First-principles data

(001)-oriented ThCr2Si2-type YIr2Si2 surface
functional: PET-MAD
non-dissociative N2 adsorption energy for structures optimised and evaluated with a machine-learning interatomic potential: -1.25 eV
MLIP energy of adjacent coadsorbed N2 fragments (MLIP-relaxed structures): -2.20 eV

dysprosium cobalt boride DyCo2B2 (I4/mmm), (001) slab
functional: PET-MAD
non-dissociative N2 adsorption energy for structures optimised and evaluated with a machine-learning interatomic potential: -0.75 eV
MLIP energy of adjacent coadsorbed N2 fragments (MLIP-relaxed structures): -2.37 eV